First-principles data

HSE06 gives MgNiO3 (No. 148) (remark: doubtful) a harmonic average of the effective mass of holes over crystal directions of 1.474 m0.
LDA predicts that Rb4I7Cl (Amm2) (remark: doubtful) has a harmonic average of the effective mass of holes over crystal directions of 0.790 m0.
PBEsol predicts that Mg4Ga2BiSbN8 (No. 6) (remark: doubtful: the gap is so narrow that the bands may be inverted) has a harmonic average of the effective mass of holes over crystal directions of 1.595 m0.
EV93 predicts that a two-dimensional (2D) nanosheet of HgVO3 (No. 2) (2L) has a harmonic average of the effective mass of holes over crystal directions of 1.170 m0.
PBEsol predicts that Ga2Ge2O7 (No. 14) (remark: doubtful) has a harmonic average of the effective mass of holes over crystal directions of 2.190 m0.
TASK predicts that Li3PS3O (Cm) has a harmonic average of the effective mass of holes over crystal directions of 1.371 m0.
vdW-DF-cx predicts that ordered CsK0.5Rb0.5Te3 (No. 8) has a harmonic average of the effective mass of holes over crystal directions of 0.562 m0 and an E_mix (ref. CsRbTe3 and CsKTe3, both Cmc21) of 0.609 meV/atom.
r2SCAN gives ordered Na2Al0.5Ga0.5F5 (No. 12) (remark: doubtful) a harmonic average of the effective mass of holes over crystal directions of 3.800 m0.